compound  space group  case  theory  surface energy σ [J m-2]
tetragonal SrZnRhSn₂(100) slab  No. 129  film 9.1 angstroms in thickness  DFT-PBEsol  0.93
hexagonal HfV₆Sn₆(101̄1) slab  No. 191  film 12.4 angstroms in thickness  DFT-PBEsol  1.60
tetragonal TiPd₄(110) slab  No. 87  film 13.1 angstroms in thickness  DFT-PBEsol  1.99
cubic TiNb₂Mo(110) slab  No. 225  film 11.3 angstroms in thickness  DFT-PBEsol  2.36